Calculated properties

Calculations on a pair made of B-site Si and a missing B atom (Si_B–v_B) in c-BN (charge +1, spin 3/2, about Cs symmetry, nucleus: B with 4 N at 1.53 to 1.58 Å, 3.09 Å from the atom with the most spin, mean of 2 alike) with HSE06 (remark: in a test radical the isotropic part was over 25% off the all-electron value) yield an isotropic ¹¹B hyperfine coupling constant of -6.65 MHz and a ¹¹B anisotropic hyperfine constant b (A∥ = a + 2b) of 1.05 MHz.

With RPBE on rescaled rev-vdW-DF2 geometries, we obtain for Cl diffusion into the Si-terminated C54-TiSi2(111) surface (axes a < b < c, 1.5 Cl atoms/nm², from its most stable site on the surface to that 2.15 to 4.3 Å deep) (remark: not checked against measurements; the clean surface is partly reconstructed; the saddle leads to a state with a displaced host atom) a ZPE-uncorrected overall barrier of 5.15 eV.

Calculations on Mg on Hf's site next to Si on Hf's site in HfO2 in Pca21 (charge -3, spin 1/2, about C1 symmetry, nucleus: O with 3 Hf at 2.04 to 2.14 Å, 2.82 Å from the atom with the most spin) with r2SCAN on HSE06 geometries (remark: the electron may be partly the host's own; in a test radical the isotropic part was over 25% off the all-electron value) yield a ¹⁷O Fermi contact term of -25.1 MHz and an anisotropic ¹⁷O hyperfine coupling constant b (A∥ = a + 2b) of -3.35 MHz.

Calculations on a C atom (bonded to 2 C and N) of intact adsorbed aniline on bare amorphous Al2O3 (coverage 0.90 per nm²) with PBEsol ΔSCF on r2SCAN+rVV10 geometries (remark: not checked against measurements; one small patch, and a learned potential made the glass) yield a C 1s core-level shift relative to C bonded to N and 2 C in gas-phase aniline of 0.75 eV.

With LAK on r2SCAN geometries, we obtain for a Zn atom (bonded to 3 O; to 4 O without the defect; 2.44 Å from the defect) at an O vacancy (charge 0; the missing O was bonded to 1 Ga and 3 Zn; nearest metals Zn at 1.6 Å, Ga at 1.6 Å, Zn at 2.4 Å, Zn at 2.4 Å and Ga at 3.2 Å) in a-Ga-Zn-O (cation ratio Ga:Zn = 1:5) (remark: such values missed their lab check; a learned potential made the glass) a nuclear quadrupole coupling constant C_Q of ⁶⁷Zn of 47.2 MHz.

With PBEsol on rescaled r2SCAN geometries, we obtain for interstitial P (P_i) in NbAl3 in #139 (p(PH3) = p(H2) = 1 bar, assuming no compound formation) (remark: not checked against measurements) a log10 of the equilibrium concentration of dissolved P in atoms per host atom at 100 °C of -49.5, a log10 of the equilibrium concentration of dissolved P in atoms per host atom at 400 °C of -27.0 and a log10 of the equilibrium concentration of dissolved P in atoms per host atom at 800 °C of -16.5.

Calculations on the etch step *Al + *NH2 + HCl(g) → *Al-Cl + NH3(g) (HCl turning NH2 into NH3; once the site has reacted with 1 HCl) on AlN(10-10) surface with one OH on every surface Al atom and one H on every surface N atom (0.93 nm² surface cell) with rev-vdW-DF2//r2SCAN+rVV10 (remark: not checked against measurements; other bonds change too; the surface is metastable, as it has a lower form) yield an overall reaction energy at the best site identified (reactants and products both separated) of -0.25 eV.

Calculations on an adsorbed Ga monomer on clean NiSi(010) (Miller indices referred to the Pnma cell with shortest edge b) with transition-state theory on rev-vdW-DF2 with r2SCAN+rVV10's prefactor (remark: the same calculation in r2SCAN+rVV10 missed its lab check on barriers; probably depends on the cell's size; the thin slab distorts; the surface is metastable, as it has a lower form) yield a single-path hopping rate in the most favourable direction at 25 °C of 9100 s⁻¹, a single-path hopping rate in the most favourable direction at 100 °C of 460000 s⁻¹, a single-path hopping rate in the most favourable direction at 250 °C of 4.1e+07 s⁻¹ and a single-path hopping rate in the most favourable direction at 400 °C of 4.8e+08 s⁻¹.

Calculations on wurtzite ZnO co-doped with Na (8.33% of cation sites) and B (8.33% of cation sites) (stress-free, Zn40Na4B4O48 SQS supercell, one configuration, monodomain) with r2SCAN (remark: not checked against measurements) yield a piezoelectric stress coefficient e33 of 1.40 C/m², a piezoelectric stress coefficient e31 of -0.46 C/m², a piezoelectric stress coefficient e15 of -0.44 C/m² and an effective piezoelectric stress coefficient e31,f of a clamped film of -1.18 C/m².

Calculations on the band of the bend of OH bonded to Ga and In (one mode per cell) at the reacting site after the step O-H* + O-HfCl3* → (O)2HfCl2* + HCl (earlier: HfCl4 binds at O-H and loses Cl as HCl) on a-InGaZnO4 surface at a coverage of 6.9 OH/nm² (cell area 1.2 nm²) with PBEsol (remark: not checked against measurements; one small patch, and a learned potential made the glass; the product may have lower forms; rough, from few k-points) yield a per-cell infrared absorption intensity summed over x and y in the surface plane of 250 km/mol.

With rev-vdW-DF2, we obtain for the band of the antisymmetric deformation of CH3 bonded to N (3 modes per cell) at the reacting site after the step SiMe3(NMe2) → SiMe3* + NMe2* on bare (110) facet of InAs (cell area 1.6 nm²) (remark: not checked against measurements; the product may have lower forms) an IR intensity per cell from the dynamic dipole normal to the surface of 2.8 km/mol.

Calculations on the reaction O-SiH2(NHtBu)* + O3 → O-SiH(NHtBu)(OOOH)* (oxidant's insertion; following O-H* + SiH2(NHtBu)2 → O-SiH2(NHtBu)* + tBuNH2; the grafted Si is bonded to one O of the surface) on hydroxylated (101) surface of α-cristobalite SiO2, 4.9 OH nm⁻², all single silanols (1.63 nm² surface cell) with transition-state theory on r2SCAN+rVV10 (remark: not checked against measurements; one determinant describes ozone poorly) yield a log10 of the rate coefficient in s⁻¹ for crossing the barrier out of the adsorbed state at 300 °C of 11.3 and a log10 of the rate coefficient in s⁻¹ for crossing the barrier out of the adsorbed state at 400 °C of 11.3.